Simulation summary

HfVSe4 [P2/m] | LDA (remark: doubtful: it includes the strain energy of another functional's geometry) | formation energy -0.95 eV/atom
Ba2SrZr3O9 [P-3m1, no. 164] | PBEsol | calculated band gap 3.10 eV